DFT results

r2SCAN predicts that AgRuO3 [#47] has an imaginary part of the interband dielectric function at 3 eV of 3.8 and an imaginary part of the interband dielectric function at 5 eV of 4.1. r2SCAN predicts that NiAuSn2 [P-3m1] has a 5p-projected electron count per Sn site in the occupied bands of 2.7 and an occupied Sn 5p band center relative to the Fermi level of -3.51 eV. r2SCAN shifted to the HSE06 gap gives FeSc2S4 [Fd-3m] a 589 nm absorption coefficient due to k-conserving transitions of 0.00 per μm and an ideal solar cell efficiency for a 0.5 μm thick absorber with direct absorption only of 8.3 %. r2SCAN gives Ba4InNb3O12 [#229] a formation enthalpy of -3.0 eV per atom.